Simulation summary

crystal, symmetry, theory, ΔH_mix relative to MoSSe (Cm) and WSSe (Cm) [meV per atom]
triclinic W₃MoS₄Se₄, #1, HSE06+D3(BJ), -1.924